Calculated properties

Crystal	Symmetry	System	Functional	Valence band maximum below the vacuum level [eV]
O4SnSr2	Cmce, No. 64	(110)-oriented surface, 5.2 Å thick film	DFT (PBEsol)	4.51
Br5CsRb4	Immm, No. 71	(001)-oriented surface, 12.2 Å thick film	SCAN+rVV10	5.63
Si	P2_1/m, No. 11	(100)-oriented surface, H-terminated 14.2 Å slab	TASK	5.09
AlGa2InS6	C2/c, No. 15	(001)-oriented surface, 12.4 Å thick film	DFT (PBEsol)	6.36